First-principles data

When hexagonal Y3IrAg2In3 intermetallic (space group #189) is calculated with r²SCAN, the real part ε_1 of the complex permittivity for 633 nm light is 4.3 and the optical dielectric constant (imaginary part, 633 nm) is 18. When tetragonal Cs4AuICl2 (space group #139) is calculated with r²SCAN+SOC, the magnitude of the valence-band spin splitting is 0.00 meV, the valence-band spin-splitting strength α_v is 0.00 eV Å, the spin splitting of the conduction band is 0.00 meV and the CB spin-splitting coefficient α is 0.00 eV Å.